DFT results

Within DFT-r2SCAN, AgCdInSe3 in Cm is found to have a calculated direct gap Eg,dir of 0.200 eV.
Within DFT-r2SCAN, CsBrF2 in Pnnm (external pressure of 4 GPa) is found to have an ε∞ (isotropic average) of 2.696 and a n_avg (long-wavelength limit, mean over directions) of 1.642.
ZrRu2Si in Fm-3m was studied in DFT-HSE06, where its calculated direct gap Eg,dir equals 1.017 eV.
Within BEEF-vdW, Mg2NbCu3 in P4/mmm is found to have a volume per atom of 15.6 Å^3/atom.
Within DFT-r2SCAN, AgCuCdPbSe4 in I-4 is found to have a volume per atom of 27.0 Å^3/atom.
Within PET-OMAD-S (machine-learned potential), ordered Mg0.2Zn0.8O in I4/mmm (+1.5% biaxial strain in (100), no Poisson relaxation) is found to have an E_strained − E_unstrained of 5.105 meV atom⁻¹ and an average in-plane stress (tensile positive) of 5.438 GPa.
Al6N2P2SbAs in P1 was studied in DFT-PBEsol (remark: doubtful: it relaxed to a cell whose proportions differ from the given one's by over 8%), where its bulk modulus K equals 95 GPa.
Within SG4, Hf2AlSi2 in Immm is found to have a Debye temperature derived from elastic moduli of 409.8 K.